Simulation summary

According to RPBE//rev-vdW-DF2, atomic Sc adsorbed on Sc/Si-terminated ScSi(010) (axes c < a < b) (remark: the same calculation in rev-vdW-DF2 missed its lab check; the program warned about an electronic state) has a formation energy against Sc(s) of 1.39 eV.